First-principles data

- SnTi$_2$CaO$_6$ [P2$_1$/m]: r²SCAN bulk modulus K 170 GPa
- PbCs$_2$Ge [R3]: r²SCAN phononic thermal conductivity κ$_{ph}$ parallel to the crystallographic a axis at 300 K from the BTE at the r2SCAN level 0.17 W/m-K, r2SCAN lattice thermal conductivity κ$_L$ in the b direction at 300 K from the phonon Boltzmann equation 0.17 W/m-K, κ$_L$ along c at 300 K (r2SCAN-BTE) 0.17 W/m-K, MFP below which phonons contribute 50% of κ$_{lat}$ at 300 K (r²SCAN, BTE) 22.1 nm, isotopically pure average lattice thermal conductivity at 300 K (r2SCAN, BTE) 0.17 W/m-K, r2SCAN BTE 4ph share of heat-carrying phonon scattering at T = 300 K 12.0 %
- Sn$_2$Cd$_2$Sb$_3$As [C2]: HSE06+D3 E$_f$ 0.0 eV atom⁻¹
- NbTa$_3$Cu$_2$O$_{11}$ [P2$_1$]: r²SCAN+U E$_f$ -2.7 eV atom⁻¹
- TiNaO$_2$ [P6$_3$/mmc]: r²SCAN shear modulus μ 78 GPa, elastic modulus (E) 196 GPa
- Ga$_2$MgSiN$_4$(010) slab [Pmn2$_1$]: r²SCAN γ$_{surf}$ 1.9 J m-2
- Pd$_{10}$TlNa$_3$Se$_{12}$ [Amm2]: HSE volume 24 Å^3/atom
- WYB$_4$ [Pbam]: Boltzmann equation in r²SCAN (remark: without scattering by electrons; metallic, and in good metals electrons carry most of the heat; the lattice part leaves out scattering by electrons, so may be too high) highest-to-lowest directional ratio of lattice thermal conductivity κ$_l$ at 300 K obtained by solving the BTE with r2SCAN force constants 1.88, lowest principal lattice thermal conductivity at 300 K from the phonon Boltzmann equation with r2SCAN force constants 27.79 W/m-K, κ$_l$,avg at T = 300 K (r²SCAN) 39.4 W/m-K
- GaIrGe [P4mm]: GGA-PBEsol net spin moment 0.0 μB per atom
- Ca2LaNdO4 [Imma]: r²SCAN shear modulus μ 71 GPa, elastic modulus (E) 179 GPa
- BeAu2SiTe4 [I-4]: r²SCAN volume 27 Å^3/atom
- AlBe$_3$AgTe$_5$ [P1]: r²SCAN+rVV10 bulk modulus K 56 GPa
- In$_3$Se$_4$ [R$\bar{3}$m]: r²SCAN+rVV10 ratio of the second-largest to the largest principal plasma energy 1, solar absorptance α$_s$ (flat surface) 62 %, light transmittance τ$_v$ of a layer of thickness 200 nm under daylight illumination 4 %, plasmonic FOM (−Re ε/Im ε) at 555 nm 0.00, power reflection coefficient at 555 nm 29 %, difference in reflectivity between polarization directions at a wavelength of 555 nm 4 points
- Al$_3$LuS$_6$ [R3]: r²SCAN volume 19 Å^3/atom
- MgSb$_2$O$_4$ [P4$_2$/mbc], temperature: 900, bands: hse06, carriers: electrons, doping: 19: strained cells' levels (r²SCAN, without spin-orbit coupling) CBM deformation potential E$_{def}$ 3.8 eV
- CaH$_2$ [P4$_2$/mnm]: HSE calculated minimum direct band gap 4.06 eV
- ScOF [P2$_1$/m]: HSE calculated bandgap energy 6.4 eV
- Li5Mg5Ga2 [C2/m]: r²SCAN net spin moment 0.0 μB per atom
- VIn$_3$Zn$_2$O$_9$ [Cm]: HSE net spin moment 0.0 μB per atom
- orthorhombic GeS [Pnma]: r²SCAN+rVV10 crystal density 4.15 g/cm^3, formation energy ΔE$_{cp}$ relative to the most competing phases 28 meV per atom, atomization energy per atom 3.84 eV atom⁻¹ [experiment: density 4.24 g/cm³ (orthorhombic, single crystal, calculated from X-ray cell), cohesive energy 715 kJ/mol (heats of formation)]
- PbMnGeO5 [Pbam]: r²SCAN+U crystal density 7.28 g/cm^3, formation energy ΔE$_{cp}$ relative to the most competing phases 74 meV per atom
- ZnCo3S4 [I-42m], temperature: 300: HSE (remark: without scattering by spins) largest principal value of the lattice thermal conductivity tensor at 300 K (HSE06, phonon BTE) 48.75 W/m-K, Tr(κ$_L$)/3 of the isotope-pure crystal at 300 K from the phonon Boltzmann equation with HSE06 50.85 W/m-K, lattice contribution to the a-axis thermal conductivity at 300 K (HSE06 + BTE) 48.75 W/m-K, κ$_{ph}$,b (300 K, HSE06 BTE) 48.75 W/m-K, c-axis lattice thermal conductivity at 300 K from the Boltzmann transport equation with HSE06 47.15 W/m-K
- Mg$_2$Lu$_3$N$_4$ [R$\bar{3}$m]: GGA-PBEsol calculated bandgap energy 0.0 eV
- AuCuAs$_2$Te$_2$ [Cc], temperature: 600, bands: hse06, carriers: electrons, doping: 19: AMSET without the carriers' screening of phonons (r²SCAN's bands fitted to HSE06's, with spin-orbit coupling) intrinsic electron–polar-phonon scattering rate at 600 K 9.5 per ps, σ (AMSET, n$_e$ = 10¹⁹ cm⁻³, T = 600 K) 427 S/cm, AMSET thermopower at n = 10¹⁹ cm⁻³ and T = 600 K -401 uV/K
- TiGe$_2$O$_6$ [P$\bar{3}$1m]: r²SCAN crystal density 5.57 g/cm^3, formation energy ΔE$_{cp}$ relative to the most competing phases 68 meV per atom, atomization energy per atom 5.53 eV atom⁻¹
- YS$_2$ [P2$_1$/c]: r²SCAN+rVV10 crystal density 4.24 g/cm^3, atomization energy per atom 5.54 eV atom⁻¹ [experiment: YS2 (phase not stated): density 4.35 g/cm³ (x-ray)]
- Co$_{16}$Zr$_3$Lu$_5$ [P$\bar{4}$3m]: r²SCAN E$_f$ -0.2 eV atom⁻¹
- ZrScTe$_3$ [R3m]: r²SCAN net spin moment 0.0 μB per atom
- MgBe2N2 [P-3m1], temperature: 300, grain: 20: HSE largest principal value of the lattice thermal conductivity tensor at 300 K (HSE06, phonon BTE) 50.11 W/m-K, Tr(κ$_L$)/3 of the isotope-pure crystal at 300 K from the phonon Boltzmann equation with HSE06 45.52 W/m-K, HSE06-BTE ratio of four-phonon to total scattering for heat-conducting modes at T = 300 K 3.7 %, phonon mean free path at 50% cumulative lattice thermal conductivity at 300 K (BTE, HSE06) 40.0 nm, lattice contribution to the a-axis thermal conductivity at 300 K (HSE06 + BTE) 50.11 W/m-K, κ$_{ph}$,b (300 K, HSE06 BTE) 50.11 W/m-K
- CsSn3As3 [Pnma], temperature: 300: Boltzmann equation in r²SCAN r2SCAN BTE lattice thermal conductivity at 300 K, averaged over x, y and z 1.37 W/m-K, lowest principal lattice thermal conductivity at 300 K from the phonon Boltzmann equation with r2SCAN force constants 0.24 W/m-K, highest-to-lowest directional ratio of lattice thermal conductivity κ$_l$ at 300 K obtained by solving the BTE with r2SCAN force constants 13.30, average frequency-normalised phonon linewidth at 300 K (Boltzmann transport, r2SCAN) 1.10 %, relative coherence contribution to the lattice thermal conductivity at 300 K (BTE, r2SCAN) 4.84 %
- Mg$_3$B$_2$O$_2$ [R$\bar{3}$m]: rev-vdW-DF2 net spin moment 0.0 μB per atom
- YLi$_2$KP$_2$ [P$\bar{3}$m1]: r²SCAN+rVV10 crystal density 2.68 g/cm^3, formation energy ΔE$_{cp}$ relative to the most competing phases 12 meV per atom, atomization energy per atom 3.66 eV atom⁻¹